Simulation summary

compound & system & theory & remark & quadrupole coupling C_Q of ⁶⁷Zn [MHz] \\
\hline
amorphous InGaZnO4 of low density (5.53 g/cm³) & Zn atom (bonded to 4 O at 1.92 to 2.03 Å), defect-free, quenched sample 8 & r2SCAN with semicore states & such values missed their lab check; a learned potential made the glass & 9.1 \\